We ran PBE on Li2NF (space group P-6m2) (remark: doubtful: it includes the strain energy of another functional's geometry) and found that its formation energy per atom is -1.57 eV per atom.

When CrCTe (space group No. 31) ((010) plane strained biaxially by +2%, remaining dimensions unchanged) is calculated with LDA, the density of states within about 0.2 eV of the Fermi energy is 0.330 states/eV per atom, the DOS spin polarization near E_F is 72.55 % and the maximum site-projected spin moment is 2.612 Bohr magnetons.